{"compound": "CsCl-type AuSc", "system": "using the r²SCAN-relaxed structure", "method": "RPA", "cohesive energy (Ec) [eV/atom]": 4.40}
{"compound": "AlB2-type HfB2", "space_group": "P6/mmm", "method": "DFT-r2SCAN", "cohesive energy (Ec) [eV/atom]": 7.32, "measured": "cohesive energy = 7.24 eV per atom (hexagonal, atomization energy from thermochemical data at 298 K)"}